Calculated properties

three-step thermal Ir ALD (Ir(acac)3 → O2 → H2) on Ir(100), doses: 10 Pa for 2 s then 100 Pa for 10 s then 100 Pa for 10 s, with 5 s purges, acac: acetylacetonate
functional: a mean-field microkinetic model on r²SCAN+rVV10//rev-vdW-DF2 (worse than guessing on published processes)
remark: this model missed its lab check; the model has no sink for the precursor's carbon, so any that stays limits growth; saturation is unsure, as dense layers rebuild the surface; self-limited growth; not yet steady
net GPC (Ir, 100 °C): 0.18 atoms/nm²